Relaxed structures from a DFT study of Ti on In's site at the P core of the 30° Shockley partial in InP (F-43m)

They can include metastable forms and reference structures, such as a clean host or a free molecule. Learned potentials proposed many of the starting structures, and made any amorphous part.

The defect in the dipole's cell (In287P288Ti, net moment 1 μB), relaxed in r2SCAN:
576
Lattice="22.3452 -20.4671 0.9988 21.172 20.4671 -0.9253 0 0 16.707" pbc="T T T"
P 13.007 9.791 -0.407
In 27.548 7.217 -0.257
P 27.514 9.775 -0.257
In 15.436 10.632 -0.278
In 29.909 10.644 -0.34
P 15.468 13.193 -0.25
P 17.886 6.369 -0.235
P 25.141 6.372 -0.198
In 20.307 7.215 -0.197
P 20.282 9.774 -0.209
In 22.695 10.624 -0.204
P 22.701 13.182 -0.162
In 17.893 14.042 -0.172
In 25.107 14.034 -0.197
In 25.214 3.816 -0.138
P 17.968 16.6 -0.077
P 25.137 16.591 -0.112
In 20.391 17.469 -0.055
In 22.929 0.412 0.02
Ti 15.851 0.462 0.052
P 18.29 -3.83 0.218
In 27.995 -2.979 0.233
P 13.626 -0.448 0.171
In 13.562 -3.018 0.306
P 30.529 -7.227 0.39
P 32.976 -3.74 0.367
In 11.183 -6.564 0.489
In 32.95 -6.32 0.482
P 11.241 -4.045 0.501
P 8.742 -7.28 0.623
In 6.354 -3.006 0.742
In 35.417 -2.927 0.848
P 6.416 -0.441 0.871
In 4.078 0.468 0.994
P 42.968 -0.439 1.102
In 40.572 0.424 1.169
P 4.413 3.004 1.248
P 35.621 -0.395 1.28
In 6.864 3.835 1.307
P 6.924 6.392 1.421
In 35.926 3.884 1.519
P 9.999 -0.64 1.639
P 35.969 6.436 1.56
In 9.362 7.208 1.616
P 11.895 2.922 1.716
P 33.521 3.125 1.689
In 31.144 7.284 1.702
P 31.129 9.831 1.732
In 11.796 10.674 1.662
In 14.314 3.803 1.825
P 14.25 6.364 1.751
P 28.76 6.384 1.826
In 16.671 7.222 1.844
P 16.654 9.781 1.82
In 26.31 10.623 1.838
P 19.167 2.966 1.942
In 28.823 3.823 1.886
P 21.518 6.369 1.899
In 23.931 7.218 1.89
P 23.902 9.775 1.881
In 19.074 10.63 1.878
P 19.094 13.188 1.919
P 26.307 13.181 1.877
In 21.508 14.043 1.935
P 31.261 -0.454 1.976
P 26.423 2.967 1.954
In 21.582 3.813 1.962
P 21.57 16.602 2.03
In 23.981 17.468 2.002
P 16.862 -0.437 2.124
P 24.166 -0.443 2.105
In 12.266 0.413 2.147
In 19.291 0.413 2.104
In 26.568 0.413 2.068
P 19.532 -17.483 2.299
In 21.938 -16.619 2.252
P 22.006 -14.06 2.338
In 24.422 -13.21 2.343
In 21.993 -6.392 2.341
P 21.925 -3.837 2.264
In 17.099 -2.984 2.316
In 24.338 -2.993 2.269
In 33.507 0.658 2.332
In 17.199 -13.194 2.4
P 24.444 -10.651 2.374
P 17.201 -10.639 2.43
In 19.608 -9.793 2.379
In 26.865 -9.806 2.417
P 19.581 -7.237 2.363
P 26.855 -7.247 2.385
P 14.706 -3.854 2.42
P 29.231 -3.838 2.355
In 31.652 -2.951 2.392
In 14.751 -6.409 2.453
In 29.278 -6.395 2.459
In 9.97 -3.106 2.484
P 31.728 -10.683 2.56
In 12.373 -9.823 2.569
P 12.356 -7.272 2.614
P 34.164 -7.218 2.598
In 7.535 -6.437 2.719
In 36.599 -6.398 2.826
P 7.565 -3.884 2.78
In 7.84 0.432 2.807
P 36.66 -3.839 2.919
In 39.107 -3.008 3.018
P 2.985 -0.438 3.1
P 39.373 -0.459 3.238
In 0.594 0.436 3.162
In 36.981 0.373 3.35
P 8.142 2.932 3.378
P 37.099 2.958 3.572
In 10.6 3.726 3.746
P 10.587 6.31 3.726
In 34.772 7.265 3.666
In 32.377 3.984 3.805
P 32.342 6.513 3.795
In 13.007 7.203 3.824
P 13.009 9.779 3.766
In 29.923 10.654 3.833
P 17.887 6.371 3.947
In 27.552 7.232 3.915
P 27.522 9.789 3.918
In 15.433 10.635 3.898
P 15.457 13.198 3.926
P 15.524 2.962 3.965
P 30.033 2.966 3.961
In 17.949 3.813 4.02
In 25.21 3.818 4.033
P 25.147 6.375 3.975
In 20.306 7.22 3.983
P 20.286 9.778 3.967
In 22.701 10.631 3.973
P 22.716 13.191 4.013
In 17.882 14.041 4.009
In 25.126 14.05 3.979
In 30.118 0.386 4.104
P 22.805 2.968 4.057
P 17.947 16.599 4.112
P 25.195 16.613 4.062
In 20.367 17.464 4.126
P 27.726 -0.453 4.194
P 20.546 -0.438 4.183
In 15.663 0.414 4.235
In 22.949 0.415 4.174
P 23.135 -17.473 4.338
In 25.555 -16.611 4.343
In 20.713 -2.989 4.345
In 18.318 -16.629 4.397
P 25.63 -14.054 4.436
In 20.796 -13.209 4.432
P 23.205 -7.242 4.438
P 18.314 -3.844 4.393
P 25.56 -3.846 4.377
In 27.981 -2.994 4.417
P 13.222 -0.439 4.38
P 18.389 -14.066 4.475
In 28.054 -13.207 4.501
P 20.811 -10.648 4.466
P 28.091 -10.645 4.517
In 16 -9.802 4.53
In 23.226 -9.8 4.459
P 15.973 -7.251 4.525
In 18.375 -6.398 4.455
In 25.625 -6.401 4.462
P 32.99 -3.729 4.541
In 13.475 -2.989 4.484
P 13.6 -10.658 4.624
In 30.519 -9.794 4.628
P 30.533 -7.221 4.567
In 11.114 -6.363 4.676
In 32.954 -6.312 4.657
P 11.059 -3.772 4.696
P 8.732 -7.259 4.799
In 6.438 -2.998 4.91
In 35.458 -2.97 5.019
P 6.747 -0.439 4.998
In 4.301 0.428 5.137
In 33.593 0.651 5.13
P 42.888 -0.443 5.291
In 40.497 0.428 5.372
P 4.45 2.983 5.413
P 35.841 -0.471 5.483
In 6.888 3.819 5.463
P 6.935 6.381 5.583
In 35.952 3.893 5.678
P 35.977 6.442 5.742
In 9.367 7.208 5.784
In 11.798 10.672 5.833
P 11.842 2.886 5.928
P 33.564 3.103 5.862
P 14.231 6.358 5.94
In 31.137 7.294 5.901
P 31.126 9.838 5.913
In 14.274 3.793 6.028
In 28.81 3.828 6.027
P 28.754 6.388 5.998
In 16.658 7.216 6.021
P 16.65 9.777 5.994
In 26.31 10.618 6.016
P 19.186 2.974 6.121
P 26.412 2.968 6.126
In 21.598 3.82 6.14
P 21.525 6.374 6.075
In 23.937 7.219 6.064
P 23.902 9.775 6.058
In 19.072 10.626 6.053
P 19.096 13.185 6.09
P 26.299 13.174 6.06
In 21.511 14.044 6.106
P 31.466 -0.382 6.179
P 21.577 16.603 6.194
In 23.987 17.478 6.159
P 16.963 -0.438 6.29
P 24.131 -0.446 6.289
In 19.355 0.424 6.262
In 26.525 0.413 6.264
In 21.924 -16.615 6.431
P 21.919 -3.837 6.449
In 24.332 -2.994 6.45
P 19.515 -17.48 6.477
P 22 -14.056 6.516
In 24.414 -13.198 6.521
In 21.99 -6.392 6.523
P 14.708 -3.859 6.544
P 29.257 -3.815 6.528
In 17.099 -2.989 6.467
In 17.206 -13.191 6.577
P 17.202 -10.636 6.615
P 24.445 -10.641 6.55
In 19.61 -9.792 6.562
In 26.868 -9.796 6.597
P 19.578 -7.236 6.55
P 26.864 -7.235 6.562
In 14.756 -6.414 6.611
In 29.289 -6.377 6.635
In 31.68 -2.906 6.567
In 12.105 0.403 6.572
P 31.73 -10.685 6.733
In 12.374 -9.829 6.705
P 12.359 -7.279 6.703
P 34.163 -7.22 6.773
In 7.527 -6.452 6.908
In 9.927 -3.103 6.923
In 36.597 -6.402 7.015
P 7.529 -3.905 7.002
P 36.648 -3.845 7.126
In 39.088 -2.994 7.207
P 3.011 -0.427 7.19
In 7.685 0.449 7.234
In 0.614 0.436 7.279
P 39.315 -0.442 7.462
In 36.921 0.452 7.605
P 8.093 2.968 7.581
P 9.934 -0.629 7.749
P 37.1 3.008 7.762
In 34.76 7.278 7.842
In 10.562 3.746 7.944
P 10.576 6.324 7.906
P 13.007 9.791 7.944
In 32.363 3.9 7.952
P 32.351 6.455 7.961
In 12.998 7.218 8.005
In 29.907 10.64 8.014
P 15.554 2.977 8.141
P 29.995 2.999 8.126
P 17.894 6.388 8.122
In 27.548 7.216 8.097
P 20.285 9.782 8.145
P 27.513 9.773 8.097
In 15.436 10.632 8.075
In 22.699 10.628 8.15
P 15.469 13.193 8.103
In 30.17 0.451 8.207
P 22.808 2.967 8.24
In 17.967 3.837 8.193
In 25.215 3.817 8.215
P 25.141 6.372 8.155
In 20.314 7.227 8.158
P 22.701 13.185 8.191
In 17.893 14.043 8.181
In 25.106 14.035 8.157
P 25.133 16.591 8.242
P 27.774 -0.435 8.337
P 17.968 16.6 8.277
In 20.392 17.47 8.299
P 20.529 -0.432 8.387
In 15.856 0.445 8.397
In 22.934 0.413 8.372
P 23.141 -17.474 8.503
In 25.563 -16.613 8.5
In 20.698 -2.983 8.526
P 13.52 -0.48 8.505
In 18.331 -16.619 8.584
P 25.633 -14.056 8.6
In 20.799 -13.202 8.614
P 20.816 -10.643 8.647
In 23.23 -9.796 8.638
P 23.212 -7.238 8.615
In 18.36 -6.387 8.636
In 25.631 -6.393 8.638
P 18.291 -3.83 8.573
P 25.572 -3.836 8.551
In 27.993 -2.979 8.586
P 18.393 -14.058 8.656
In 28.062 -13.22 8.667
P 28.092 -10.655 8.69
In 15.984 -9.796 8.708
P 15.954 -7.239 8.706
P 30.529 -7.227 8.743
P 32.976 -3.741 8.719
In 13.547 -3.035 8.655
P 13.574 -10.631 8.802
In 30.519 -9.8 8.803
In 11.177 -6.57 8.842
In 32.95 -6.321 8.833
P 11.226 -4.054 8.854
P 8.737 -7.285 8.976
In 6.349 -3.005 9.096
In 35.417 -2.927 9.201
P 6.398 -0.441 9.23
In 4.064 0.47 9.35
P 42.968 -0.439 9.456
In 40.572 0.424 9.522
P 35.621 -0.395 9.633
P 4.41 3.005 9.601
In 6.861 3.836 9.66
P 6.923 6.392 9.775
In 35.926 3.885 9.872
P 35.969 6.437 9.913
P 9.979 -0.638 9.992
P 33.521 3.126 10.042
In 9.361 7.208 9.97
In 11.796 10.676 10.013
P 11.894 2.923 10.074
P 14.245 6.386 10.112
In 31.145 7.285 10.056
P 31.13 9.831 10.086
In 14.303 3.829 10.197
In 28.824 3.824 10.24
P 28.761 6.385 10.18
In 16.67 7.231 10.2
In 23.936 7.222 10.244
P 16.655 9.788 10.174
P 23.904 9.779 10.235
In 19.076 10.634 10.232
In 26.312 10.625 10.192
P 26.307 13.182 10.23
P 31.26 -0.453 10.328
P 19.181 2.978 10.302
P 26.424 2.968 10.307
In 21.595 3.822 10.318
P 21.524 6.377 10.254
P 19.094 13.192 10.273
In 21.509 14.045 10.29
In 26.569 0.414 10.422
P 21.571 16.603 10.384
In 23.982 17.469 10.357
P 24.167 -0.441 10.461
In 12.246 0.414 10.508
In 19.344 0.429 10.483
In 21.938 -16.618 10.605
P 21.923 -3.834 10.62
In 24.338 -2.991 10.624
P 16.943 -0.42 10.551
P 19.532 -17.483 10.653
P 22.007 -14.06 10.691
In 24.422 -13.209 10.696
P 24.445 -10.65 10.727
In 19.607 -9.786 10.736
P 19.578 -7.228 10.724
P 26.855 -7.246 10.738
In 21.992 -6.389 10.696
P 29.23 -3.837 10.707
In 17.099 -2.972 10.666
In 31.651 -2.951 10.744
In 33.507 0.659 10.684
In 17.2 -13.193 10.754
P 17.201 -10.637 10.784
In 26.866 -9.805 10.77
In 14.752 -6.404 10.806
In 29.278 -6.394 10.812
P 14.708 -3.847 10.769
In 9.964 -3.104 10.836
P 31.728 -10.684 10.913
In 12.375 -9.822 10.923
P 12.357 -7.271 10.966
P 34.164 -7.216 10.95
In 7.534 -6.437 11.073
P 7.561 -3.885 11.133
In 36.6 -6.398 11.179
In 7.831 0.43 11.16
P 36.661 -3.839 11.272
In 39.108 -3.008 11.371
P 2.982 -0.438 11.46
In 0.592 0.436 11.518
P 39.373 -0.459 11.592
In 36.981 0.373 11.703
P 8.137 2.931 11.731
P 37.099 2.958 11.925
In 34.774 7.268 12.019
In 10.594 3.726 12.102
P 10.585 6.31 12.081
P 32.344 6.514 12.149
P 13.006 9.792 12.121
In 32.378 3.985 12.158
In 12.999 7.22 12.179
In 29.925 10.656 12.186
P 15.523 2.974 12.323
P 30.034 2.967 12.315
P 17.888 6.376 12.299
P 25.15 6.379 12.33
In 20.308 7.223 12.336
In 27.555 7.235 12.269
P 20.288 9.781 12.321
P 27.524 9.792 12.272
In 15.433 10.639 12.253
In 22.702 10.633 12.327
P 15.457 13.201 12.281
In 25.128 14.051 12.333
P 22.813 2.971 12.413
In 17.951 3.819 12.375
In 25.216 3.822 12.388
P 22.718 13.193 12.367
In 17.883 14.043 12.363
P 25.198 16.614 12.417
P 27.728 -0.452 12.548
In 22.968 0.42 12.542
In 30.119 0.387 12.457
P 17.947 16.6 12.467
In 20.368 17.465 12.481
P 20.571 -0.434 12.561
In 15.663 0.429 12.612
P 23.134 -17.473 12.692
In 25.553 -16.611 12.697
P 25.561 -3.846 12.731
In 20.716 -2.984 12.704
P 13.225 -0.436 12.733
In 18.318 -16.629 12.75
P 18.389 -14.065 12.829
P 25.63 -14.054 12.789
In 20.796 -13.208 12.785
P 20.812 -10.647 12.82
In 23.227 -9.8 12.812
P 23.206 -7.242 12.791
In 18.372 -6.378 12.817
In 25.626 -6.401 12.816
P 18.307 -3.817 12.759
In 13.478 -2.986 12.837
In 27.982 -2.994 12.771
In 28.054 -13.207 12.855
P 28.092 -10.644 12.87
In 16.001 -9.797 12.884
P 15.974 -7.244 12.879
P 30.533 -7.221 12.92
P 32.99 -3.728 12.894
P 13.602 -10.655 12.978
In 30.52 -9.794 12.981
In 11.116 -6.361 13.028
In 32.954 -6.311 13.01
P 11.062 -3.769 13.045
P 8.734 -7.257 13.152
In 6.441 -2.998 13.265
In 35.458 -2.969 13.372
P 6.752 -0.438 13.357
In 4.304 0.428 13.494
In 33.593 0.651 13.483
P 42.888 -0.443 13.648
In 40.497 0.428 13.726
P 35.841 -0.471 13.836
P 4.449 2.983 13.767
In 6.886 3.819 13.816
P 6.934 6.382 13.938
In 35.952 3.893 14.031
P 35.977 6.443 14.095
In 9.366 7.209 14.138
P 33.565 3.103 14.215
In 11.796 10.676 14.191
P 11.847 2.888 14.282
P 14.229 6.373 14.289
In 31.138 7.296 14.255
P 16.651 9.779 14.348
P 31.128 9.841 14.267
In 14.272 3.813 14.384
In 28.812 3.83 14.382
P 21.526 6.375 14.428
P 28.756 6.39 14.352
In 16.658 7.219 14.374
In 23.938 7.22 14.418
P 23.903 9.777 14.412
In 19.073 10.627 14.407
In 26.311 10.621 14.37
P 19.097 13.185 14.445
P 26.303 13.177 14.413
P 31.467 -0.382 14.532
P 19.19 2.977 14.471
P 26.415 2.969 14.482
In 21.6 3.82 14.493
In 21.512 14.044 14.46
P 21.579 16.603 14.548
In 23.989 17.478 14.513
In 19.338 0.424 14.617
In 26.533 0.415 14.622
P 16.916 -0.381 14.722
P 24.142 -0.446 14.653
P 19.515 -17.48 14.83
In 21.924 -16.615 14.785
P 21.922 -3.839 14.804
In 17.091 -2.954 14.837
In 24.335 -2.995 14.805
P 22.001 -14.057 14.868
In 17.207 -13.19 14.93
In 24.415 -13.199 14.874
P 24.446 -10.641 14.903
In 19.61 -9.79 14.913
P 19.579 -7.233 14.902
P 26.866 -7.235 14.915
In 21.992 -6.393 14.877
P 14.71 -3.85 14.897
P 29.258 -3.815 14.881
In 31.681 -2.906 14.921
In 12.148 0.411 14.943
P 17.203 -10.635 14.968
In 26.869 -9.796 14.95
In 14.759 -6.407 14.965
In 29.29 -6.377 14.988
P 31.73 -10.684 15.087
In 12.375 -9.825 15.059
P 12.362 -7.275 15.056
P 34.162 -7.217 15.128
In 7.532 -6.448 15.262
In 9.941 -3.099 15.275
In 36.596 -6.401 15.37
P 7.54 -3.899 15.356
P 36.648 -3.844 15.48
P 3.015 -0.427 15.546
In 39.087 -2.993 15.561
In 0.617 0.436 15.634
In 7.711 0.451 15.585
P 39.314 -0.441 15.816
P 8.097 2.971 15.933
In 36.92 0.452 15.958
P 9.971 -0.623 16.106
P 37.1 3.008 16.115
In 34.76 7.279 16.195
In 10.566 3.749 16.295
In 32.364 3.901 16.306
P 10.577 6.327 16.259
P 32.352 6.455 16.315
In 12.999 7.218 16.359
P 15.536 2.894 16.461
P 29.997 3 16.48
In 17.941 3.812 16.537
In 30.174 0.452 16.562
P 22.807 2.965 16.594
P 20.524 -0.435 16.738
P 27.779 -0.435 16.694
P 23.142 -17.474 16.857
In 18.331 -16.619 16.937
In 25.564 -16.614 16.855
P 25.575 -3.838 16.905
In 20.698 -2.985 16.878
P 18.393 -14.059 17.009
P 25.633 -14.057 16.955
In 20.799 -13.204 16.966
In 28.061 -13.22 17.021
P 28.092 -10.655 17.045
P 20.818 -10.645 16.996
In 23.231 -9.797 16.991
P 23.214 -7.24 16.968
In 18.361 -6.387 16.987
In 25.633 -6.394 16.991
In 15.984 -9.796 17.061
P 15.954 -7.238 17.058
P 13.574 -10.631 17.156
In 30.518 -9.8 17.157
